DFT (PBEsol) run on GaSc2Au intermetallic (space group Fm-3m) finished: mean atomic volume = 18.8 A^3/atom
DFT (PBEsol) run on CdBe4S4Se (space group I-4m2) finished: static dielectric constant κ = 8.4
hybrid DFT (HSE06) run on CoCuGa2 intermetallic (space group I-4m2) finished: electronic DOS in a window of about ±0.2 eV centered on the Fermi energy = 0.223 states/eV per atom, Fermi-surface average of v_F = 7.212 10⁵ m/s
DFT (LDA) run on CuAl3As2Se2 (space group P-4m2) finished: hole conductivity effective mass (directional harmonic mean) = 0.335 mₑ
HSE12s run on Ni2AuIn intermetallic (space group P4/mmm) finished: incompressibility = 155 GPa
hybrid DFT (HSE06) run on lithium tin phosphide LiSnP (space group R-3m) finished: computed band-gap energy = 0.00 eV
DFT (PBEsol) run on CdS2Se2Zn3 (space group Cm) finished: ΔE_f = -0.69 eV/atom
LAK run on Ge2MoSi2W (space group Cmmm) finished: electronic DOS in a window of about ±0.2 eV centered on the Fermi energy = 0.079 states/eV per atom